First-principles data

r2SCAN+rVV10 run on In2Ga8As9P (P1) finished: net magnetic moment = 0.00 μB per atom